Computed values

Formula	System	Functional	Remark	XPS chemical shift of Ga 2p3/2 from the substrate component [eV]
am-InGaZnO4 with a surface OH concentration of 6.9 per nm²	surface Ga atom (bonded to 4 O, and to N of the adsorbate; 2.3 Å below the adsorbate-free surface's top heavy atom) beside intact adsorbed aniline, coverage 0.86 per nm²	HSE06 ΔSCF on r2SCAN+rVV10 geometries	its lab check passed, but had no case like this; one small patch, and a learned potential made the glass; the surface is metastable, as it has a lower form	0.51